Computed values

Compound  Case  Method  Remark  IP − IP_bare (each from the bulk valence band edge and averaged over both faces) [eV]
slab model of the tetragonal ZrO2 (101) surface (P42/nmc, free-standing, 5 cation layers)  top and bottom surfaces each with 2 H2O added per 45 Å², Miller indices of the 3.6 × 3.6 × 5.2 Å cell  one-shot HSE06 on r2SCAN+rVV10 orbitals and geometries  not checked against measurements; sensitive to the arrangement of H  -0.61
slab model of the tetragonal Hf0.5Zr0.5O2 (110) surface (P42/nmc, free-standing, 4 cation layers)  2 H2O adsorbed on each side of the slab per 26 Å² cell, Hf and Zr on alternating planes, indexed to a 3.6 × 3.6 × 5.2 Å bulk cell  one-shot HSE06 on r2SCAN+rVV10 orbitals and geometries  not checked against measurements; the bare film was held to its symmetry; sensitive to the arrangement of H  -2.41